B20 nickel monosilicide, Au replacing Ni, Au doping level: 25%; LDA (VWN); D(E) averaged from about 0.4 eV below to about 0.4 eV above EF 0.395 states/eV per atom